Calculated properties

Q: What does r2SCAN give for the Fd-3m germanium host with beryllium impurities at 3.12% occupancy of the Ge site (1.4×10²¹ cm⁻³) (regularly spaced neutral dopants, constrained to the pristine r2SCAN cell)?
A: The average linear lattice expansion if the cell were free to relax is -0.508 % and the solute lattice expansion coefficient (linear strain per solute number density) is -3.72 Å³.

Task: estimate the r2SCAN result for hafnium oxide [Pca2₁] (polar orthorhombic, axes b < c < a, uniaxial tension along [001], other stresses relaxed).
Answer: d(Hf–O) of the most stretched bond at tensile strain ε = 0% 2.139 Å, d(Hf–O) of the most stretched bond at tensile strain ε = 1% 2.148 Å, d(Hf–O) of the most stretched bond at tensile strain ε = 2.5% 2.164 Å, d(Hf–O) of the most stretched bond at tensile strain ε = 5% 2.201 Å, d(Hf–O) of the most stretched bond at tensile strain ε = 7.5% 2.276 Å and d(Hf–O) of the most stretched bond at tensile strain ε = 8.8% 2.343 Å

Q: What does HSE06 give for near-interfacial Cl_i defect in an a-Al₂O₃/a-InGa₃Zn₂O₈ stack (1.3 Å deep in amorphous InGa₃Zn₂O₈ measured from interface 2, +1 state with 1 Ga, 1 In and 1 Zn neighbours, -1 state with 1 Ga and 1 Zn neighbours) (remark: one site in one model; a metastable level; the glass itself may hold the carrier; includes a wider rearrangement of the stack; involves a charge at which the stack's own anions bond to each other; the defect moves or rebonds away from this site; not converged with the cell's size; this method missed its lab check; includes rebonding)?
A: The offset ΔQ of the potential energy minima in the configuration coordinate diagram, +1/0 is 12.6 amu^½ Å.

Q: What does HSE06 on r²SCAN geometries give for a Zn atom (bonded to 4 O; 3.91 Å from the defect) at an O vacancy (charge 0; the missing O was bonded to 4 Zn; nearest metals Zn at 1.6 Å, Zn at 1.7 Å, Zn at 1.8 Å, Zn at 1.8 Å and Ga at 3.5 Å) in amorphous mixed oxide of indium, gallium and zinc in the atomic proportions 1:1:4 (remark: such values missed their lab check; a learned potential made the glass)?
A: The ⁶⁷Zn NQCC (C_Q) is 12.3 MHz.

Task: estimate the r2SCAN result for wurtzite GaN with Li on 2.08% of the cation sites and Hf on 4.17% of the cation sites (stress-free, one quasi-random Ga45Hf2LiN48 cell, lowest unconstrained path found for polarization reversal in 48 formula units) (remark: not checked against measurements).
Answer: ferroelectric switching barrier 105.0 meV per formula unit

Q: What does r²SCAN+rVV10 + harmonic transition-state theory on rescaled r²SCAN geometries and vibrations give for Cl interstitial migration in tantalum disilicide [P6₂22] (slowest direction, parallel to [001]) (remark: not checked against measurements; one saddle of the network is mostly a move of host atoms, with an assumed prefactor; most of the impurity would be trapped at vacancies, so a measured diffusivity would be lower)?
A: The base-10 logarithm of the diffusivity D (m²/s) at 100 °C is -19.1, the base-10 logarithm of the diffusivity D (m²/s) at 400 °C is -13.8, the base-10 logarithm of the diffusivity D (m²/s) at 800 °C is -11.4, the apparent activation energy of the diffusion coefficient at 400 °C is 0.87 eV and the log10 of the diffusion pre-exponential factor D0 (m²/s) at 400 °C is -7.3.

Task: estimate the RPBE on r²SCAN geometries result for Hf substituting for Au in purple plague [Fm3̄m] (element-rich limits at μi = μi(pure element) or where a vacancy formation energy reaches zero, other compounds neglected) (remark: not checked against measurements).
Answer: solution energy of Hf under Au-rich conditions, relative to bulk Hf 3.52 eV and solution energy of Hf under Al-rich conditions, relative to bulk Hf 2.27 eV

Task: estimate the r²SCAN+rVV10 result for interstitial H near the interface of amorphous HfO2 on monolayer WSe2 (0.4 Å into the monolayer WSe2 from interface 2, bonded to 1 O at charge +1, bonded to 1 Hf at charge -1) (remark: one site in one model; its depth differs with its charge; the same calculation in HSE06 missed its lab check).
Answer: spacing of the (q/q−1) and (q+1/q) charge transition levels, U_eff = ε(q/q−1) − ε(q+1/q), at q = 0 -2.57 eV

Q: What does HSE06 give for tetragonal (P42/nmc) ZrO2 with Pr on 12.5% of the cation sites and compensating vacancies on 3.12% of the O sites (stress-free, one quasi-random Zr28Pr4O62 cell) (remark: not checked against measurements)?
A: The mean optical dielectric constant is 4.63.

Task: estimate the DD-PBE0 on HSE06 geometries result for Os on Ga's site in wurtzite GaN [P63mc] (charge +2, spin 1/2, about Cs symmetry, nucleus: Ga with 4 N at 1.92 to 2.03 Å, 3.29 Å from the atom with the most spin, mean of 2 alike).
Answer: ⁶⁹Ga nuclear quadrupole coupling eQV_zz/h 26.7 MHz and ∫(ρ↑ − ρ↓) dV over the atom's Voronoi cell 0.008 electrons

Q: What does harmonic transition-state theory on optB88-vdW//rev-vdW-DF2 give for the reaction AlH2(EtCp)* → AlH2* + (EtCp)* on Al/Ru-terminated RuAl(110) (remark: the same calculation in rev-vdW-DF2 missed its lab check on barriers; close to its periodic image, so may depend on the cell's size; the barrier may be too low, as DFT didn't follow the whole path)?
A: The common logarithm of the rate constant of the back reaction in s⁻¹ per site, at 300 °C and unit coverages is 2.8 and the log10 of the reactive sticking coefficient at 300 °C is 0.0.

Q: What does RPBE ΔSCF on r²SCAN+rVV10 geometries give for a surface Ru atom (bonded to 9 Ru, and to N of the adsorbate; 1.1 Å below the adsorbate-free surface's top heavy atom; one of 2 alike) beside intact adsorbed Mo(NtBu)2(NMe2)2 on Ru(0001) with one hcp-bound O atom per four top-layer Ru atoms (2×2 periodicity) (θ = 0.57 nm⁻²) (remark: its lab check passed, but had no case like this)?
A: The BE(Ru 3d5/2) relative to the Fermi edge with single-line experimental calibration is 279.71 eV and the Ru 3d5/2 BE shift from the substrate signal is -0.29 eV.

Q: What does optB88-vdW//rev-vdW-DF2 give for the decomposition of MoF₅* to MoF₄* + F* over silicon-terminated Mo₃Si(110) with preadsorbed hydrogen (14.8 atoms/nm²) (slab area 1.35 × 10⁻¹⁴ cm² per cell) (remark: the same calculation in rev-vdW-DF2 missed its lab check on clean surfaces' barriers; the layer rearranges into a higher form than its reference, and a lower one may exist; it may split as it lands; further bonds break past the saddle)?
A: The activation energy from the adsorbed reactant is 0.46 eV.

Task: estimate the HSE06 on r²SCAN geometries result for a recoiling N atom in BN [F-43m] (bonded to 4 B, 184-atom cell at 0 K, kicked about 3° off [100], 52° from pointing at a bonded neighbour, on a line that passes 0.2 Å from the N atom 3.6 Å ahead, one trajectory after a recoil of 29.7 eV) (remark: not checked against measurements).
Answer: E_stored (relaxed defect configuration) 15.38 eV

Task: estimate the LAK on r²SCAN geometries result for an O atom (bonded to 4 In; 3.71 Å from the defect) at an O vacancy (charge +2; the missing O was bonded to 3 In; nearest metals In at 2.1 Å, In at 2.2 Å, In at 2.5 Å, In at 3.4 Å and In at 3.8 Å) in glassy In₂O₃ (remark: such values missed their lab check; a learned potential made the glass).
Answer: nuclear quadrupole coupling constant C_Q of ¹⁷O 1.45 MHz

Task: estimate the r²SCAN+rVV10 result for In₂SSe₂ monolayer, α-In₂Se₃ structure, sulfur-indium-selenium-indium-selenium from the bottom (coherent P reversal, clamped lattice, initial state: fourfold metal bottom, sixfold top, s = path length in all-atom coordinates, polar form = fourfold metal below) (remark: not checked against measurements).
Answer: electrostatic potential difference at s = 2.63 Å (top vacuum minus bottom vacuum) 0.22 V, electrostatic potential difference at s = 3.04 Å (top vacuum minus bottom vacuum) 0.72 V, electrostatic potential difference at s = 3.43 Å (top vacuum minus bottom vacuum) 1.03 V, electrostatic potential difference at s = 3.81 Å (top vacuum minus bottom vacuum) 1.28 V, electrostatic potential difference at s = 4.2 Å (top vacuum minus bottom vacuum) 1.45 V and electrostatic potential difference at s = 4.58 Å (top vacuum minus bottom vacuum) 1.54 V

Q: What does rev-vdW-DF2 give for the band of the Si-O stretch of OH bonded to Si (mixed with the motion of the slab's own bonds; Si-O stretch of O bonded to Mo and Si; the lower in wavenumber of 2 such; 5 modes per cell) at the reacting site after the step O-H* + O-MoCl4* → (O)2MoCl3* + HCl (earlier: MoCl5 binds at O-H and loses Cl as HCl) on a-SiO₂ terminated by OH at an areal density of 4.1 nm⁻² (computational cell 1.5 nm² in area) (remark: such values missed their lab check in r2SCAN+rVV10; one small patch, and a learned potential made the glass; another conformer than in r2SCAN+rVV10; the product may have lower forms)?
A: The ω_harm (intensity-weighted mean) is 947 1/cm.

Task: estimate the r2SCAN result for the 11 O atoms (those within 4 Å of the defect) at an O vacancy holding one H (charge +1; as H on metal; the missing O was bonded to 3 Ga; nearest metals Ga at 1.7 Å, Ga at 1.9 Å, Ga at 2.2 Å, In at 3.2 Å and Ga at 3.7 Å) in amorphous In-Ga-O with In:Ga = 1:2 (remark: not checked against measurements; a learned potential made the glass; includes a lasting rearrangement of the glass; without the cell's charged background, about 0.2 eV higher per unit of positive charge).
Answer: average initial-state O 1s BE shift vs. the same atoms in the defect-free cell 0.16 eV

Task: estimate the LAK on r²SCAN geometries result for an In atom (bonded to 5 O; to 6 O without the defect; 2.56 Å from the defect) at an O vacancy (charge 0; the missing O was bonded to 4 In; nearest metals In at 2.0 Å, In at 2.0 Å, In at 2.5 Å, In at 2.6 Å and In at 3.3 Å) in amorphous In-Zn-O with In:Zn = 2:1 (remark: such values missed their lab check, which had only other elements; a learned potential made the glass; it may ionize in a larger cell; includes a lasting rearrangement of the glass).
Answer: C_Q (e²qQ/h) of ¹¹⁵In -147 MHz

Q: What does binary-encounter-Bethe (BEB) theory on G0W0 levels//ωB97X-D3(BJ) give for gaseous Ta(NH2)2 (name: diamidotantalum) (remark: not checked against measurements)?
A: The maximum total electron ionization cross section σ_max is 12.9 Å² and the electron energy at the ionization cross section maximum is 62 eV.

Task: estimate the r2SCAN result for InGaZnO4 (R3m) with Zr on 4% of the In sites (4.9×10²⁰ cm⁻³) (crystal with Ga and Zn in separate layers, periodic array of neutral dopants, at the undoped r2SCAN lattice, no spin-orbit coupling) (remark: the same calculation in HSE06 missed its lab check).
Answer: Fermi energy EF above the valence-band maximum (VBM) 2.551 eV, energy upshift ΔE of the fundamental absorption edge 0.809 eV, optical effective mass of electrons m*_opt 0.357 m0 and unscreened plasma frequency 1.38 eV

Q: What does ωB97M-V/C-PCM//B3LYP-D4 with no outer waters and a literature proton hydration energy give for the [TiCl₅(H₂O)]⁻/[TiCl₅(H₂O)]²⁻ redox couple in water (remark: the same calculation in ωB97M-V/SMD missed its lab check)?
A: The E° vs SHE is 0.77 V.

Q: What does r2SCAN give for Cl trapped at a vacancy of Nb in Nb₄N₃ [I4/mmm] (lowest-energy Nb site, Cl coordinated by 5 Nb and 8 N) (remark: not checked against measurements)?
A: The Eb of interstitial Cl to the vacancy (no ZPE, Eb > 0 for attraction) is 2.77 eV and the interstitial Cl–vacancy binding energy including zero-point energy (positive = attractive) is 2.78 eV.

Q: What does HSE06 on r²SCAN geometries give for an O atom (bonded to 3 Ga; 3.93 Å from the defect) at an O vacancy (charge +2; the missing O was bonded to 1 In and 2 Ga; nearest metals Ga at 2.1 Å, In at 2.3 Å, Ga at 2.4 Å, Ga at 3.0 Å and In at 3.5 Å) in amorphous In-Ga-O with In:Ga = 1:1 (remark: such values missed their lab check; a learned potential made the glass)?
A: The nuclear quadrupole coupling constant C_Q of ¹⁷O is 5.72 MHz.